Simulation summary

| formula | symmetry | case | functional | remark | result |
|---|---|---|---|---|---|
| Y2ZnO4 | R3m | (11-20)-plane biaxial strain: -4.5% | HSE06 | - | calculated minimum direct energy gap 3.927 eV |
| Al5P3As2 | R3m | - | PBEsol | - | m_e* 0.32 m_0 |
| Zn2GeSe3 | P3m1 | on the lattice of Zn2GeS3 | rev-vdW-DF2 | - | avg. NN distance r_NN 2.398 angstrom; mean distance between the Se site and its first-shell neighbors 2.423 angstrom |
| NaLiBi2O6 | R3 | - | mBJ | - | calculated minimum direct energy gap 1.324 eV |
| NaLiTa2O6 | R3 | - | PBE | - | mean atomic volume 12.5 A^3/atom |
| K3TaNb2O9 | Amm2 | - | r2SCAN | doubtful | harmonic average of the effective mass of holes over crystal directions 1.507 m_0 |
| Ti3GeO8 | Cmmm | (010)-plane biaxial strain: -2.4% | SCAN | - | calculated VBM–CBM gap 1.96 eV |
| InGaSSe | R3m | - | r2SCAN+D3(BJ) | - | enthalpy of formation -0.70 eV/atom |
| Zr2V2WRe | C2/m | - | PET-OMAD-S (machine-learned potential) | - | G_VRH 45.38 GPa; Young's modulus (Voigt–Reuss–Hill average) 125.5 GPa |
| BaSrHfZrO6 | Pmmm | in the BaSrHfTiO6 lattice | HSE06 | - | calculated VBM–CBM gap 5.07 eV |
| In4P2AsSb | Pm | - | mBJ | doubtful: the gap is so narrow that the bands may be inverted | harmonic average of the effective mass of holes over crystal directions 0.114 m_0 |
| rhombohedral Ba2BiTaO6 | - | - | SevenNet-0 (machine-learned potential) | - | mean atomic volume 16.3 A^3/atom |
| Ta3CN2 | Imm2 | ordered Imm2 structure with 33% unlike-atom pairs | PBE | - | calculated VBM–CBM gap 0.00 eV |
| Pb2ZrNbO6 | P4/mmm | uniaxial strain ε = +1.5% along [110] | PBEsol | - | average transverse strain -0.537 % |
| Co2PtPd | Pmmm | - | EAM (force field) | - | bulk modulus K 222 GPa |
| Mg2SnSiN4 | I-4 | (001)-plane biaxial strain: +3% | HSE06@PBE | - | calculated VBM–CBM gap 3.24 eV |